Task: estimate the GAM result for a (100)-oriented film of Ca2Ir2In (film thickness ~10 Å, plane indexed on the ordered lattice, Sr replacing the outermost Ca atoms).
Answer: work function φ 2.6 eV

Task: estimate the HSE result for the (11-20) surface of AuSn2Sb (R3m) (6.2 Å film).
Answer: work function φ 4.3 eV

Task: estimate the HSE result for the (001) surface of NbRuP (Pnma) (14.3 Å film).
Answer: work function φ 3.9 eV

Task: estimate the HSE result for Hf6MoAl(100) surface (I4/mmm) (d_slab = 11.3 Å).
Answer: work function φ 4.1 eV

Task: estimate the r²SCAN result for AgTeSe4(110) surface (P2/c) (d_slab = 11.9 Å).
Answer: work function φ 5.0 eV

Task: estimate the GGA-PBEsol result for Zr2Ta3Ge4(010) surface (P2_1/c) (d_slab = 13.9 Å).
Answer: work function φ 3.7 eV

Q: What does HSE12 give for a (110) film of Zr3Fe2Rh (about 9 Å thick ({110} on the underlying cubic axes)) (remark: doubtful)?
A: The work function φ is 4.0 eV.

Q: What does HSE give for the (100) surface of V7Co (I4/mmm) (10.3 Å film)?
A: The work function φ is 4.8 eV.